Simulation summary

Crystal, Space group, lab value, Functional, Computed E_gap [eV]
SrCuScTe3, P21/m, -, HSE06, 0.84
trigonal Pb2MnI6, P-31m, -, HSE06, 3.24
rhombohedral Li4MnTi3S8, R-3m, -, HSE06, 0.80
NH6AsO4, I-42d, -, GW (G0W0 from r2SCAN), 7.90
rhombohedral NaIn2AcBr6, R3, -, HSE06, 4.15
tetragonal Mn2FeGe5, P-4n2, -, HSE06, 0.00
monoclinic BaCeCl6, C2/m, -, r2SCAN+rVV10, 1.65
monoclinic K2AmCl6, P21/c, -, HSE06, 1.77
orthorhombic AgPdSbSe3, P212121, -, r2SCAN+rVV10, 0.60
C8H18ClLiN2O4, Fdd2, -, r2SCAN+rVV10, 5.13
tetragonal Li2BaSb2, I4/mmm, -, r2SCAN+rVV10, 0.08
orthorhombic FePd3, Imm2, "FePd3 (Pm-3m): band gap 0 eV (a metal, no gap)", r²SCAN, 0.00
orthorhombic YSc2Cu, Cmcm, -, r²SCAN, 0.00
monoclinic BiTaF8, P21/m, -, HSE06, 6.21
orthorhombic Sc2ZrF11, Ibam, -, HSE06, 2.77
monoclinic Na3USn2Se6, C2/m, -, HSE06, 1.18